Calculated properties

PBEsol predicts that the (110) surface plane of ZrTe₂ in C2/m, monoclinic (slab thickness = 10.7 Å) has a mean nearest-neighbor separation of 2.828 Å, a film thickness measured between the outermost atomic centers of 10.19 Å and a minimum distance between any two atoms of 2.765 Å.